Relaxed structures from a DFT study of these cases:
- a Ga dangling bond (backed by three N) with added NH2 near the interface of Si3N4 on the polar faces of GaN
- a Ga dangling bond (backed by three N) near the interface of Si3N4 on the polar faces of GaN

They can include metastable forms and reference structures, such as a clean host or a free molecule. Learned potentials proposed many of the starting structures, and made any amorphous part.

A periodic cell (Ga75H22N147Si50), relaxed in r2SCAN:
294
Lattice="11.4786 0 0 -0.4415 11.4701 0 -0.2932 -0.2245 23.9293" pbc="T T T"
H 7.237 10.3 0.02
N 10.159 1.226 0.449
N 0.032 6.624 0.545
N 9.182 4.398 0.69
N 1.686 0.429 0.835
N 6.993 1.963 0.79
N 3.838 2.71 0.843
N 0.761 3.562 0.84
N 6.134 4.979 0.768
N 2.168 8.852 0.822
N 10.538 9.631 0.775
N 4.303 11.086 0.786
N 3.059 5.774 0.855
N 8.303 7.352 0.923
N 5.265 8.074 0.887
N 7.416 10.4 1.008
Ga 8.736 2.496 1.254
Ga 10.134 7.836 1.343
Ga 9.231 10.966 1.312
Ga 6.53 0.272 1.444
Ga 0.404 1.674 1.359
Ga 5.693 3.169 1.405
Ga 10.95 4.871 1.419
Ga 4.752 6.259 1.411
Ga 1.785 7.025 1.359
Ga 0.842 10.178 1.376
Ga 3.372 0.897 1.453
Ga 2.584 4.085 1.461
Ga 7.847 5.559 1.46
Ga 3.917 9.331 1.487
Ga 6.997 8.61 1.554
N 0.356 1.741 3.332
N 8.795 2.505 3.266
N 10.967 4.833 3.336
N 1.693 7.087 3.341
N 10.105 7.844 3.303
N 0.816 10.12 3.349
N 9.219 10.936 3.288
N 6.535 0.197 3.393
N 3.475 0.947 3.4
N 5.656 3.262 3.362
N 2.57 4.005 3.401
N 7.874 5.551 3.378
N 4.814 6.317 3.379
N 3.911 9.36 3.403
N 7.001 8.611 3.457
Ga 1.682 0.448 3.976
Ga 10.09 1.235 3.981
Ga 7.01 1.996 3.953
Ga 3.902 2.737 4.016
Ga 0.803 3.511 3.989
Ga 9.21 4.269 3.976
Ga 6.102 5.031 4.016
Ga 3.024 5.808 3.979
Ga -0.051 6.603 4.01
Ga 8.351 7.336 4.013
Ga 2.124 8.859 4.009
Ga 10.53 9.644 3.962
Ga 7.455 10.425 3.998
Ga 4.347 11.153 4.045
Ga 5.229 8.082 4.055
N 1.69 0.458 5.946
N 10.089 1.225 5.942
N 7.004 1.989 5.92
N 0.809 3.517 5.942
N 9.214 4.281 5.924
N 3.022 5.811 5.942
N 10.526 9.645 5.917
N 7.452 10.413 5.947
N 3.905 2.751 5.962
N 6.115 5.037 5.957
N -0.064 6.587 5.956
N 8.342 7.347 5.953
N 5.227 8.097 5.988
N 2.134 8.873 5.954
N 4.35 11.155 5.984
Ga 6.563 0.209 6.591
Ga 3.458 0.969 6.59
Ga 0.379 1.736 6.598
Ga 8.758 2.499 6.567
Ga 5.675 3.248 6.585
Ga 2.579 4.029 6.586
Ga 10.978 4.794 6.58
Ga 7.883 5.557 6.561
Ga 4.784 6.303 6.599
Ga 1.713 7.09 6.592
Ga 10.102 7.879 6.594
Ga 7.003 8.628 6.576
Ga 3.893 9.372 6.608
Ga 0.808 10.143 6.592
Ga 9.215 10.908 6.591
N 3.474 0.976 8.532
N 8.748 2.512 8.514
N 5.67 3.246 8.535
N 2.581 4.028 8.543
N 10.988 4.8 8.532
N 7.879 5.572 8.498
N 4.788 6.294 8.546
N 1.718 7.096 8.535
N 10.107 7.907 8.541
N 6.995 8.633 8.52
N 3.889 9.361 8.547
N 0.814 10.136 8.549
N 9.213 10.904 8.546
N 6.557 0.199 8.552
N 0.387 1.735 8.567
Ga 10.067 1.23 9.14
Ga 9.203 4.306 9.123
Ga -0.054 6.609 9.135
Ga 8.334 7.361 9.121
Ga 5.232 8.089 9.142
Ga 1.733 0.431 9.188
Ga 6.992 1.984 9.182
Ga 3.901 2.757 9.198
Ga 0.835 3.528 9.206
Ga 6.128 5.024 9.155
Ga 3.012 5.808 9.199
Ga 2.128 8.871 9.232
Ga 7.448 10.402 9.191
Ga 4.329 11.145 9.163
Ga 10.55 9.683 9.268
N 8.343 7.382 11.037
N 1.772 0.422 11.114
N 10.031 1.255 11.067
N 9.197 4.344 11.051
N 6.141 4.992 11.109
N 2.999 5.813 11.147
N -0.06 6.64 11.055
N 5.241 8.055 11.08
N 4.3 11.097 11.098
N 6.992 1.969 11.154
N 3.9 2.77 11.153
N 0.83 3.538 11.214
N 2.123 8.865 11.194
N 7.441 10.403 11.165
N 10.553 9.744 11.288
Ga 0.37 1.685 11.619
Ga 10.96 4.874 11.644
Ga 6.484 0.162 11.721
Ga 8.773 2.567 11.691
Ga 7.871 5.629 11.715
Ga 4.794 6.258 11.705
Ga 10.094 7.908 11.727
Ga 6.999 8.596 11.705
Ga 3.919 9.293 11.746
Ga 3.49 0.964 11.808
Ga 5.665 3.223 11.766
Ga 1.67 7.076 11.818
Ga 2.607 4.056 11.915
Ga 9.161 11.014 11.855
Ga 0.888 10.186 12.033
N 0.272 0.851 13.274
H 3.623 1.079 13.395
N 6.089 0.02 13.559
N 8.973 2.923 13.558
N 10.799 5.195 13.583
N 8.087 5.762 13.635
N 5.008 6.094 13.604
N 9.997 7.815 13.629
N 6.984 8.271 13.595
N 1.405 7.119 13.745
N 4.06 8.675 13.748
H 1.103 0.972 13.844
N 2.948 4.254 13.8
H 10.972 1.082 13.867
N 5.569 3.123 13.871
N 8.998 -0.013 13.957
H -0.003 4.536 13.996
N 1.568 9.805 13.997
H 6.542 3.377 14.087
Si 9.16 4.559 14.077
H 4.261 9.612 14.131
Si 8.402 7.41 14.15
Si 5.494 7.602 14.197
Si -0.216 6.834 14.266
H 0.432 2.662 14.429
Si 4.551 4.641 14.357
Si 2.386 8.329 14.491
H 9.289 10.938 14.49
Si 5.606 1.336 14.61
Si 6.941 11.165 14.629
Si 8.816 1.708 14.747
N 0.549 3.377 15.142
N 7.245 1.371 15.315
Si 2.176 3.882 15.27
Si 0.875 10.555 15.3
N 1.53 0.758 15.625
N 9.207 4.304 15.745
N 10.654 10.622 15.742
N 4.661 0.443 15.926
N 10.099 1.811 15.94
N 3.365 2.711 15.86
N 5.697 7.63 15.91
N 8.47 7.846 15.861
N 6.58 10.157 15.934
N -0.39 6.776 16.02
N 4.699 4.815 16.091
Si 10.617 3.439 16.178
N 2.811 8.012 16.18
Si 3.04 1.153 16.331
Si -0.113 0.771 16.364
H 9.038 5.088 16.361
N 1.945 5.228 16.4
Si 7.038 8.571 16.447
Si 9.8 7.566 16.908
Si 4.379 7.904 16.906
N 1.275 9.967 16.933
Si 5.269 10.841 16.936
Si 4.535 3.327 16.992
H 6.421 2.048 17.081
Si 3.439 5.377 17.208
Si 0.497 5.736 17.157
Si -0.364 10.162 17.35
N 4.248 9.552 17.545
N 11.075 4.185 17.618
Si 2.514 9.127 17.626
N 5.692 2.348 17.735
H 6.81 6.022 17.842
N 2.625 1.328 17.977
N 10.286 8.885 17.973
N -0.132 0.286 18.067
N 9.396 6.408 18.093
N 4.063 6.677 18.11
N 6.856 0.1 18.185
N 3.491 3.986 18.207
N 7.085 8.748 18.161
H 2.059 0.594 18.376
N 0.606 6.726 18.597
H 8.734 2.113 18.692
Si 7.925 5.966 18.8
Si 7.37 10.338 18.894
Si 2.674 2.72 18.961
N 9.643 2.18 19.141
Si 10.062 3.861 19.06
Si 5.917 1.254 19.164
N 8.354 4.4 19.34
Si 10.565 6.49 19.378
N 2.112 8.822 19.361
Si 10.356 0.659 19.463
N 8.972 10.647 19.534
Si 6.499 8.102 19.727
Si 10.102 9.269 19.674
Si 4.276 6.253 19.834
N 4.975 -0.079 19.962
N 1.286 3.004 19.973
Si 1.605 7.242 19.957
N 10.926 4.955 20.081
N 3.8 2.295 20.157
N 5.429 4.881 20.174
N 2.564 5.834 20.282
N 7.497 6.838 20.252
N 9.899 7.74 20.335
N 4.893 7.9 20.284
N 6.633 9.731 20.327
N 6.4 2.453 20.381
Si 7.116 4.017 20.444
N 2.141 0.296 20.53
Si 1.12 4.631 20.621
N -0.03 9.863 20.621
Si 1.718 10.04 20.604
Si 3.774 0.727 20.809
Si 4.899 3.352 20.774
Si 4.779 9.716 20.816
Si 1.129 1.577 21.07
H -0.386 10.678 21.138
N 10.988 0.912 21.163
Si 8.69 7.346 21.481
H 0.17 8.214 21.533
N 0.707 7.348 21.574
N 3.14 9.858 21.693
Si 7.26 10.076 21.924
N 8.362 0.268 22.158
N 7.365 4.287 22.18
N 0.77 4.814 22.328
N 8.204 8.726 22.324
N 4.523 3.627 22.429
N 9.545 6.007 22.371
N 5.531 10.131 22.414
H 7.561 0.804 22.513
N 4.08 0.926 22.484
Si 9.8 1.244 22.517
N 1.676 2.289 22.547
N 10.119 3.019 22.526
H 5.502 6.113 22.564
Si -0.165 6.222 22.656
Si 8.969 4.38 22.844
Si 5.791 4.716 22.95
Si 0.379 3.338 23.05
Si 4.053 10.815 22.969
Si 3.43 2.396 23.053
H 1.936 8.625 23.73
H 10.172 9.389 23.683
H 7.954 7.284 23.842
H 5.01 7.904 23.796

A periodic cell (Ga75H22N147Si50), relaxed in HSE06:
294
Lattice="11.4786 0 0 -0.4415 11.4701 0 -0.2932 -0.2245 23.9293" pbc="T T T"
H 7.241 10.302 0.019
N 10.162 1.232 0.447
N 0.03 6.631 0.536
N 9.185 4.406 0.684
N 6.996 1.968 0.808
N 3.841 2.716 0.838
N 0.763 3.568 0.834
N 6.136 4.986 0.762
N 2.169 8.859 0.827
N 10.54 9.638 0.782
N 4.307 11.089 0.777
N 1.688 0.435 0.853
N 3.059 5.78 0.873
N 8.307 7.36 0.923
N 5.268 8.08 0.892
N 7.419 10.404 1.005
Ga 8.739 2.503 1.253
Ga 10.136 7.842 1.345
Ga 9.232 10.972 1.314
Ga 6.533 0.274 1.444
Ga 3.378 0.903 1.449
Ga 0.406 1.683 1.358
Ga 5.694 3.177 1.403
Ga 10.953 4.878 1.411
Ga 4.755 6.265 1.413
Ga 1.783 7.032 1.359
Ga 0.843 10.184 1.384
Ga 2.585 4.088 1.46
Ga 7.849 5.566 1.455
Ga 3.92 9.337 1.488
Ga 7.001 8.616 1.558
N 0.356 1.748 3.332
N 8.799 2.512 3.265
N 10.968 4.839 3.33
N 1.693 7.093 3.342
N 10.107 7.849 3.305
N 9.221 10.942 3.29
N 6.537 0.2 3.394
N 3.48 0.952 3.398
N 5.658 3.268 3.361
N 2.571 4.008 3.4
N 7.877 5.556 3.374
N 4.818 6.322 3.381
N 3.913 9.366 3.404
N 0.817 10.125 3.355
N 7.004 8.616 3.459
Ga 7.013 2.001 3.948
Ga 1.685 0.455 3.972
Ga 10.092 1.241 3.981
Ga 3.905 2.742 4.015
Ga 0.804 3.517 3.987
Ga 9.213 4.276 3.974
Ga 6.105 5.036 4.016
Ga 3.026 5.813 3.974
Ga -0.05 6.607 4.01
Ga 8.353 7.34 4.013
Ga 2.126 8.863 4.011
Ga 10.531 9.649 3.964
Ga 7.457 10.431 4
Ga 4.349 11.158 4.045
Ga 5.232 8.087 4.056
N 1.693 0.463 5.944
N 10.091 1.229 5.943
N 7.006 1.993 5.917
N 0.81 3.522 5.941
N 9.216 4.286 5.923
N 3.024 5.815 5.939
N 10.527 9.649 5.918
N 7.455 10.418 5.949
N 3.907 2.755 5.961
N 6.118 5.042 5.957
N -0.063 6.591 5.955
N 8.343 7.351 5.953
N 5.229 8.101 5.989
N 2.137 8.877 5.954
N 4.352 11.159 5.984
Ga 6.565 0.214 6.589
Ga 3.46 0.973 6.588
Ga 0.381 1.74 6.595
Ga 8.759 2.504 6.565
Ga 5.677 3.252 6.582
Ga 2.581 4.033 6.583
Ga 10.979 4.799 6.579
Ga 7.885 5.561 6.561
Ga 4.785 6.307 6.596
Ga 1.715 7.093 6.59
Ga 10.104 7.883 6.594
Ga 7.005 8.632 6.576
Ga 3.895 9.376 6.607
Ga 0.81 10.149 6.589
Ga 9.216 10.912 6.592
N 3.476 0.979 8.532
N 8.75 2.515 8.513
N 5.673 3.249 8.533
N 2.583 4.032 8.541
N 10.989 4.803 8.531
N 7.881 5.576 8.498
N 4.789 6.298 8.544
N 1.719 7.099 8.534
N 10.108 7.91 8.541
N 6.997 8.637 8.521
N 3.891 9.364 8.547
N 0.815 10.14 8.547
N 9.214 10.909 8.547
N 6.56 0.203 8.551
N 0.388 1.739 8.565
Ga 10.07 1.235 9.137
Ga 9.204 4.309 9.121
Ga -0.053 6.613 9.134
Ga 8.335 7.364 9.12
Ga 5.233 8.092 9.141
Ga 1.734 0.435 9.185
Ga 6.994 1.989 9.179
Ga 3.902 2.761 9.194
Ga 0.837 3.532 9.203
Ga 6.129 5.028 9.153
Ga 3.014 5.812 9.197
Ga 2.129 8.874 9.228
Ga 7.449 10.406 9.191
Ga 4.332 11.148 9.162
Ga 10.552 9.686 9.265
N 8.344 7.385 11.036
N 1.773 0.424 11.111
N 10.034 1.259 11.065
N 3.902 2.774 11.149
N 9.199 4.347 11.05
N 6.142 4.994 11.107
N 3 5.817 11.146
N -0.06 6.642 11.055
N 5.243 8.056 11.08
N 4.304 11.097 11.098
N 6.993 1.973 11.152
N 0.832 3.541 11.21
N 2.125 8.867 11.19
N 7.442 10.406 11.167
N 10.554 9.746 11.287
Ga 0.374 1.688 11.617
Ga 10.962 4.876 11.642
Ga 6.486 0.168 11.722
Ga 8.774 2.57 11.689
Ga 7.873 5.631 11.713
Ga 4.796 6.259 11.705
Ga 10.093 7.909 11.726
Ga 6.999 8.597 11.706
Ga 3.919 9.292 11.742
Ga 3.493 0.966 11.801
Ga 5.666 3.226 11.763
Ga 1.67 7.081 11.816
Ga 9.164 11.018 11.847
Ga 2.609 4.06 11.911
Ga 0.89 10.189 12.026
N 0.277 0.868 13.276
H 3.622 1.083 13.394
N 6.095 0.041 13.561
N 8.973 2.928 13.555
N 10.803 5.195 13.582
N 8.091 5.761 13.631
N 5.012 6.089 13.604
N 9.993 7.812 13.626
N 6.981 8.265 13.595
N 1.398 7.129 13.743
N 4.057 8.672 13.745
N 2.946 4.261 13.8
H 1.102 0.985 13.852
H 10.969 1.085 13.861
N 5.566 3.125 13.876
N 8.999 0.004 13.964
H -0.004 4.538 14
N 1.568 9.811 13.993
H 6.535 3.382 14.092
Si 9.167 4.562 14.072
Si 8.4 7.406 14.149
H 4.261 9.605 14.13
Si 5.491 7.599 14.194
Si -0.22 6.836 14.263
H 0.441 2.661 14.444
Si 4.545 4.64 14.36
Si 2.383 8.335 14.489
H 9.288 10.957 14.498
Si 5.61 1.351 14.614
Si 6.942 11.186 14.634
Si 8.821 1.72 14.749
N 0.555 3.384 15.147
N 7.248 1.384 15.321
Si 2.179 3.896 15.273
Si 0.879 10.564 15.295
N 1.536 0.765 15.625
N 9.211 4.306 15.738
N 10.661 10.634 15.736
N 4.665 0.461 15.924
N 10.108 1.821 15.936
N 3.366 2.724 15.858
N 5.696 7.637 15.906
N 8.467 7.849 15.858
N 6.579 10.168 15.931
N -0.396 6.777 16.016
N 4.689 4.823 16.092
Si 10.621 3.448 16.175
N 2.811 8.02 16.177
Si 3.044 1.166 16.33
Si -0.104 0.78 16.358
H 9.039 5.086 16.356
N 1.94 5.237 16.405
Si 7.036 8.581 16.438
Si 9.799 7.571 16.903
Si 4.381 7.915 16.902
N 1.275 9.975 16.926
Si 5.271 10.852 16.931
Si 4.528 3.336 16.994
H 6.407 2.046 17.078
Si 3.434 5.388 17.208
Si 0.487 5.743 17.156
Si -0.363 10.171 17.344
N 4.245 9.563 17.532
N 11.069 4.2 17.615
Si 2.514 9.133 17.615
N 5.681 2.35 17.732
H 6.811 6.038 17.844
N 2.622 1.344 17.972
N 10.285 8.892 17.963
N -0.131 0.292 18.061
N 9.4 6.415 18.092
N 4.061 6.688 18.107
N 6.845 0.111 18.182
N 3.493 3.998 18.211
N 7.081 8.76 18.154
H 2.057 0.611 18.371
N 0.603 6.736 18.59
H 8.732 2.13 18.718
Si 7.929 5.979 18.8
Si 7.365 10.35 18.885
Si 2.679 2.728 18.963
N 9.654 2.195 19.136
Si 10.064 3.877 19.056
Si 5.903 1.268 19.16
N 8.357 4.413 19.341
Si 10.567 6.502 19.377
N 2.115 8.828 19.351
Si 10.361 0.67 19.457
N 8.971 10.66 19.52
Si 6.5 8.113 19.719
Si 10.1 9.281 19.66
Si 4.276 6.265 19.827
Si 1.602 7.251 19.945
N 4.978 -0.072 19.959
N 1.295 3.019 19.975
N 10.931 4.968 20.077
N 3.81 2.294 20.15
N 5.429 4.893 20.181
N 7.497 6.848 20.248
N 2.563 5.846 20.274
N 9.895 7.755 20.329
N 4.894 7.913 20.274
N 6.634 9.741 20.319
N 6.4 2.47 20.37
Si 7.112 4.037 20.441
N 2.14 0.306 20.52
Si 1.124 4.647 20.617
N -0.027 9.875 20.6
Si 1.721 10.05 20.587
Si 3.773 0.724 20.809
Si 4.902 3.357 20.771
Si 4.783 9.73 20.806
Si 1.133 1.59 21.064
H -0.38 10.688 21.117
N 10.993 0.92 21.16
Si 8.688 7.356 21.473
H 0.154 8.212 21.502
N 0.697 7.351 21.553
N 3.145 9.878 21.675
Si 7.264 10.082 21.916
N 8.372 0.269 22.159
N 7.366 4.296 22.176
N 0.771 4.822 22.323
N 8.198 8.73 22.32
N 4.525 3.628 22.425
N 9.543 6.015 22.363
N 5.534 10.14 22.403
H 7.569 0.808 22.498
N 4.077 0.932 22.482
Si 9.807 1.25 22.518
N 1.679 2.298 22.542
N 10.121 3.024 22.527
H 5.493 6.114 22.56
Si -0.17 6.226 22.644
Si 8.971 4.387 22.84
Si 5.791 4.719 22.943
Si 3.431 2.401 23.047
Si 0.379 3.346 23.044
Si 4.057 10.823 22.959
H 1.934 8.635 23.737
H 10.176 9.396 23.693
H 7.961 7.296 23.844
H 5.016 7.908 23.804
